- boron phosphide (F-43m), interstitial He atom at a coherent twin interface on the (111) plane, rotational twin, charge state 0: HSE06 on r2SCAN geometries (VASP) (remark: not checked against measurements) segregation energy (on the lowest site in the fault, negative if bound) -0.551 eV
- silicon carbide (P6_3mc), interstitial Cu at the (4,1) stacking fault on the (0001) plane, 4H polytype, Zhdanov symbol read towards the Si-terminated face, charge state q = +1: r2SCAN (VASP) (remark: not checked against measurements; uncertain by about 0.005 eV from the potential step across the fault) segregation energy (on the lowest site near the fault's middle, negative if bound, from the side of the polar fault on which the guest's energy is lower) 0.009 eV
- substitutional H on one Si site 1.5 Å below the Si-terminated IrSi(011) surface, axis setting b < a < c, H sits beside the vacancy centre, formation of the vacancy included: rev-vdW-DF2 (remark: this method missed its lab check on pure metals; reference state: a whole plane shifted sideways, so it may depend on the slab's size) segregation energy (from the like site 4.5 Å deep, negative if this site is favored) -0.16 eV
- substitutional Mg on one Al site 2.9 Å below the Al-terminated NiAl(100) surface: RPBE on rescaled rev-vdW-DF2 geometries (remark: the same calculation in rev-vdW-DF2 missed its lab check on pure metals) segregation energy (from the like site 5.7 Å deep, negative if this site is favored) -0.20 eV
- ZnS (F-43m), In on Zn's site at the intrinsic stacking fault on (111), charge +1: PBEsol on r2SCAN geometries (remark: not checked against measurements) segregation energy (on the site nearest the fault plane, negative if bound, from the side of the polar fault on which the guest's energy is lower) -0.013 eV
- gold (Fm-3m), fluorine interstitial at an intrinsic-type stacking fault with (111) fault plane: RPBE on rescaled r2SCAN geometries (VASP) (remark: not checked against measurements) segregation energy (on the lowest site in the fault, negative if bound) 0.011 eV
- titanium (P6_3/mmc), Os solute atom at an Ti lattice site near the I2 SF on (0001): PBEsol on r2SCAN geometries (remark: not checked against measurements; a lower structure may be missing) segregation energy (on the site nearest the fault plane, negative if bound) -0.048 eV, segregation energy (on the lowest site near the fault, negative if bound) -0.203 eV
- one Ir atom filling a single Co vacancy 0.1 Å beneath the Co/Si-terminated (100) facet of CoSi: rev-vdW-DF2 (remark: this method missed its lab check on pure metals) segregation energy (from the like site 4.3 Å deep, negative if this site is favored) -0.59 eV